## amorphous Ga-Zn-O with Ga:Zn = 5:1, O atom (bonded to 2 Ga and 1 Zn; 3.12 Å from the defect) at interstitial H (charge -1; as a hydroxyl; nearest metals Ga at 2.4 Å, Ga at 2.5 Å, Ga at 2.6 Å, Ga at 2.6 Å and Ga at 2.9 Å)
r2SCAN meta-GGA results
remark: not checked against measurements; a learned potential made the glass; metals trap two of the electrons; includes a lasting rearrangement of the glass; without the cell's charged background, about 0.2 eV higher per unit of positive charge; with the core hole its sign may differ
O 1s BE shift (initial state only) vs. mean O BE of the defect-free film: 0.23 eV
initial-state contribution to the O 1s binding energy shift, referenced to the same atom with no defect present: -0.04 eV

## amorphous indium gallium zinc oxide with an atomic ratio of In:Ga:Zn = 2:1:3, O atom (bonded to 2 In and 2 Zn; 3.56 Å from the defect) at interstitial H (charge -1; as a hydroxyl; nearest metals Zn at 2.4 Å, Zn at 2.5 Å, Ga at 2.5 Å, In at 2.8 Å and Ga at 3.0 Å)
r2SCAN meta-GGA results
remark: not checked against measurements; a learned potential made the glass; metals trap two of the electrons, and in HSE06 such forms are almost never as stable as charge +1; includes a lasting rearrangement of the glass; without the cell's charged background, about 0.2 eV higher per unit of positive charge; with the core hole its sign may differ
O 1s BE shift (initial state only) vs. mean O BE of the defect-free film: -0.01 eV
initial-state contribution to the O 1s binding energy shift, referenced to the same atom with no defect present: -0.01 eV

## amorphous In-Ga-O with In:Ga = 3:1, O atom (bonded to 4 In; 3.62 Å from the defect) at interstitial H (charge -1; as a hydroxyl; nearest metals In at 2.6 Å, In at 2.6 Å, In at 2.7 Å, In at 2.7 Å and In at 3.1 Å)
r2SCAN meta-GGA results
remark: not checked against measurements; a learned potential made the glass; metals trap two of the electrons, and in HSE06 such forms are almost never as stable as charge +1; includes a lasting rearrangement of the glass; without the cell's charged background, about 0.2 eV higher per unit of positive charge; with the core hole its sign may differ
O 1s BE shift (initial state only) vs. mean O BE of the defect-free film: -0.19 eV
initial-state contribution to the O 1s binding energy shift, referenced to the same atom with no defect present: -0.32 eV

## amorphous indium gallium zinc oxide with an atomic ratio of In:Ga:Zn = 10:1:1, O atom (bonded to 4 In; 2.50 Å from the defect) at interstitial H (charge -1; as H on metal; nearest metals Zn at 1.8 Å, In at 1.9 Å, In at 2.9 Å, In at 3.3 Å and In at 3.4 Å)
r2SCAN meta-GGA results
remark: not checked against measurements; a learned potential made the glass; the structure isn't a minimum in HSE06; usually not the lowest form at this charge; without the cell's charged background, about 0.2 eV higher per unit of positive charge; with the core hole its sign may differ
O 1s BE shift (initial state only) vs. mean O BE of the defect-free film: -0.10 eV
initial-state contribution to the O 1s binding energy shift, referenced to the same atom with no defect present: -0.21 eV